DFT results

At the DFT (LDA) level, the ordered LiBiSe$_{1.5}$S$_{0.5}$(100) surface in Imm2, no. 44 (8.4 Å thick) shows an E$_{surf}$ of 0.42 J/m^2.
At the DFT (PBE) level, Pd3Au in Fm-3m shows a computed bandgap of 0.00 eV.
At the AM05 level, the neutral oxygen vacancy (V$_{\mathrm{O}}$) (next to 2 Zr) in SnZrBa$_{2}$O$_{6}$ in P4/mmm, no. 123 (30-atom cell, μ$_{i}$ = μ$_{i}$(pure element)) (remark: doubtful: it includes the strain energy of another functional's geometry) shows a formation energy E$_{f}$ of 6.41 eV.
At the DFT (PBEsol) level, the Mo$_{2}$WNb$_{2}$(110) surface in C2/m, no. 12 (8.5 Å thick) shows an electron work function of 4.24 eV.
According to PET-OMat-S (machine-learned potential), the neutral boron vacancy (V$_{\mathrm{B}}$) (site 1 of 2) in RuReB$_{4}$ in P$\bar{6}$m2, no. 187 (24-atom cell, μ$_{i}$ = μ$_{i}$(pure element)) has a formation energy E$_{f}$ of 1.94 eV.
According to DFT (PBEsol), the tetragonal zirconia(100) surface (5.4 Å thick) has a computed bandgap of 2.55 eV. When bulk ZrO2 (tetragonal, P42/nmc) is measured, the band gap is 5.8 eV.
At the HSE06@PBE level, the (010) surface of GaAl4As5 in Cm (8.0 Å film) shows a computed direct band gap of 2.146 eV.
According to HSE06@PBE, CdPbSeTe in R3m, no. 160 has a computed direct band gap of 1.231 eV.
At the AM05 level, Cl substituting for C (next to 6 Zr) in Zr3TiC4 in Pm-3m (1 in 16) (remark: doubtful: it includes the strain energy of another functional's geometry) shows a substitution energy of 0.48 eV.
According to PET-OMat-S (machine-learned potential), Ga$_{2}$ZnLi$_{5}$Na in Cm, no. 8 (remark: doubtful) has an incompressibility of 23 GPa.
At the DFT (PBEsol) level, the (110) surface of TiTaRu2 in Fm-3m (8.8 Å film) shows an electron work function of 4.64 eV.
At the RPBE level, the gallium niobate(100) surface in C2/m, no. 12 (6.0 Å thick) shows a conduction band minimum below the vacuum level of 3.72 eV.
According to DFT (PBEsol), a neutral Zn-on-Mg antisite in Mg2ZnO3 in Immm (under +1.5% of biaxial strain in the (001) plane ({110} on the underlying cubic axes), 30-atom cell, from the pure elements) has a formation energy E$_{f}$ of 2.87 eV.
At the PBEsol+D3(BJ) level, an isolated sheet of ordered GaSe$_{0.5}$S$_{0.5}$ in P$\bar{3}$m1, no. 164 (4L) shows an ionization potential (IP) of 5.28 eV.
At the DFT (PBE) level, the CuPt-type In$_{0.5}$Al$_{0.5}$P(11$\bar{2}$0) surface (4.0 Å thick) shows an ionization potential (IP) of 5.75 eV.
According to r2SCAN+D3(BJ)-ATM, vacancy-ordered double perovskite cesium hexabromoplatinate has a formation enthalpy of -1.42 eV atom⁻¹.
At the PW91 level, an indium-for-tin substitution (In$_{\mathrm{Sn}}$) in SnCu$_{3}$ in P6$_{3}$/mmc, no. 194 (1 of 6 replaced) shows an electronic density of states near the Fermi level (within about 0.4 eV) of 0.269 states/eV per atom.
At the RPBE level, the InBP$_{2}$(11$\bar{2}$0) surface in R3m, no. 160 (7.4 Å thick) shows an ionization potential (IP) of 4.90 eV.
At the DFT (PBE) level, Mo$_{2}$As$_{2}$O in R$\bar{3}$m, no. 166 shows an electronic density of states near the Fermi level (within about 0.2 eV) of 0.715 states/eV per atom.
At the DFT (PBEsol) level, the Co$_{2}$YGe$_{2}$(100) surface in I4/mmm, no. 139 (7.8 Å thick) shows an average nearest-neighbor distance of 2.407 Å, a slab thickness between the outermost nuclei of 6.278 Å and a minimum atomic pair distance r$_{min}$ of 2.257 Å.
According to revPBE, rock-salt NaCl in Fm-3m has a computed bandgap of 5.44 eV. In experiments on NaCl (Fm-3m), the band gap is 8.6 eV (298 K).
At the DFT (PBEsol) level, the Al$_{5}$Mg(010) surface in C2/m, no. 12 (7.3 Å thick) shows an electronic density of states near the Fermi level (within about 0.2 eV) of 0.481 states/eV per atom.
According to PET-OMat-S (machine-learned potential), the In$_{3}$P$_{2}$As(11$\bar{2}$0) surface in P3m1, no. 156 (4.2 Å thick) has an E$_{surf}$ of 0.43 J/m^2.
At the DFT (r2SCAN) level, the AlGa$_{2}$PAs$_{2}$(010) surface in Cm, no. 8 (4.0 Å thick) shows a computed direct band gap of 2.307 eV.